DFT results

Task: estimate the DFT-HSE06 result for Rh_Si in beta-carborundum (3C polytype, charge 0, spin 1/2, about C3v symmetry, nucleus: Si with 4 C at 1.86 to 1.89 Å, 3.1 Å from the atom with the most spin, mean of 3 alike) (remark: the isotropic part lacks core polarization).
Answer: isotropic HFCC of ²⁹Si 13.5 MHz and axial spin-dipolar term b of the ²⁹Si A-tensor (A∥ = a_iso + 2b) -0.38 MHz

Task: estimate the DFT-HSE06 result for a Se_Si-Cl_i pair in elemental silicon (charge 0, spin 1/2, about Cs symmetry, nucleus: Si with 4 Si at 2.35 to 2.37 Å, 5.82 Å from the atom with the most spin, mean of 2 alike) (remark: probably depends on the cell's size; sensitive to the k-mesh; the isotropic part lacks core polarization).
Answer: isotropic HFCC of ²⁹Si -20.7 MHz and axial spin-dipolar term b of the ²⁹Si A-tensor (A∥ = a_iso + 2b) -0.36 MHz